Compound	Space group	System	Functional	Result
WCo<sub>3</sub>Al<sub>2</sub>	P4/mmm	(001) in-plane biaxial strain of -1.5%	PBEsol	density of states within about 0.2 eV of the Fermi level 0.464 states/eV per atom; energy relative to the unstrained cell 6.586 meV/atom; mean in-plane stress, positive in tension -5.989 GPa
SiC<sub>2</sub>P<sub>4</sub>	Pn-3m	-	MS0	volume 49 Å³/atom